Simulation summary

According to DFT-PBE, monoclinic FeTi2P2Cl2 (Cm, No. 8) (remark: doubtful: the average over energy may be far from the value at the Fermi level itself, and can even change the other way) has a near-Fermi-level density of states (DOS, window half-width ≈ 0.2 eV) of 0.808 states/eV per atom.
At the DFT-PBEsol level, a two-dimensional crystal of BiSb3Te6 (isotropic in-plane strain of +0.5%) (remark: doubtful) shows a directional harmonic mean hole mass ⟨1/mh*⟩⁻¹ of 0.612 mₑ.
At the PET-MAD-S 1.6+D3(BJ) (machine-learned potential) level, monoclinic Ca3In2N4 (C2/c, No. 15) shows an atomic volume of 15.5 Å3/atom.
At the DFT (r2SCAN) level, monoclinic Cd5Hg3Te8 (Pm, No. 6) (Pm atomic arrangement with 50% mixed pairs) shows an atomic volume of 35.4 Å3/atom.
According to B3LYP, tetragonal In2O2BrI (P4mm, No. 99) has a calculated bandgap energy of 1.02 eV.
At the DFT-PBEsol level, La3Sc3Tl2C2 (P-4m2) (+3% biaxial strain in the (001) plane) shows a unit-cell edge length a of 4.947 Å, a lattice constant c of 9.664 Å, a crystallographic density Dx of 6.911 g/cm3, an average nearest-neighbor distance of 2.584 Å, a shortest center-to-vertex distance in the Tl coordination polyhedron of 3.287 Å and a distance from Tl to its farthest first-shell neighbor of 3.638 Å.
At the LDA (VWN) level, Ba2TiSnO6 (P4/mmm) (+4.5% uniaxial strain along [110]) (remark: doubtful) shows an electron effective mass m* of 0.41 mₑ.
At the DFT-PBEsol level, tetragonal TlNaCl2 (P4/mmm, No. 123) shows an E_f of -1.32 eV atom⁻¹.